Q: What does DFT-PBEsol give for HfLaNO2 (Pmma, orthorhombic) (under an applied pressure of 2.5 GPa)?
A: The atomic volume is 13.6 Å^3/atom.